r2SCAN+rVV10 predicts that t-Hf$_{0.5}$Zr$_{0.5}$O$_{2}$:Y (P42/nmc) with 6.25% Y on the cation sublattice and 1.56% charge-compensating V_O on the O sublattice (Hf$_{15}$Zr$_{15}$Y$_{2}$O$_{63}$ SQS supercell, one configuration, matched to the polar phase's (111) plane at -1% biaxial strain, own lowest-energy orientation) has a mean Y charge state from Bader partitioning, positive for electron loss of 2.26 e, a mean Hf charge state from Bader partitioning, positive for electron loss of 2.73 e, a mean Zr charge state from Bader partitioning, positive for electron loss of 2.69 e and a mean O charge state from Bader partitioning, positive for electron loss of -1.36 e.
r2SCAN+rVV10 gives polar orthorhombic (Pca21) ZrO2 with Y on 6.25% of the cation sites and compensating vacancies on 1.56% of the O sites (clamped to the polar phase's (111) plane at +2% biaxial strain, in its own lowest orientation, one quasi-random Zr30Y2O63 cell) a mean Y charge state from Bader partitioning, positive for electron loss of 2.25 e, a mean Zr charge state from Bader partitioning, positive for electron loss of 2.69 e and a mean O charge state from Bader partitioning, positive for electron loss of -1.35 e.